Computed values

hexagonal La$_3$NiAl$_5$ (P$\bar{6}$2m), $\mathrm{Sn_{Al}}$ center (6-fold site), x_Sn = 20% by v2-sregTM → density of states within about 0.4 eV of the Fermi level 0.616 states/eV per atom